DFT results

Formula  Functional  Result
complex of a 4-fold coordinated vacancy with neighboring Sn and Ta atoms in HfO2 for Δμ(O) = −1 eV  hybrid DFT (HSE06)  trap depth Et for the first electron 2.71 eV; E_opt of the first trapped electron 4.42 eV; effective correlation energy U -0.654 eV
complex of a 4-fold coordinated vacancy with neighboring Ti and La atoms in ZrO2 for Δμ(O) = −4.15 eV  VASP (PBEsol, Makov-Payne)  trap depth Et for the first electron 0.792 eV; E_rel (first electron) 0.950 eV
complex of a 4-fold coordinated vacancy with neighboring Nb and Sr atoms in Y2O3 for Δμ(O) = −2 eV  VASP (PBEsol, Makov-Payne)  trap depth Et for the first electron 2.21 eV; E_rel (first electron) 1.07 eV; effective correlation energy U 0.504 eV; E_bind 0.410 eV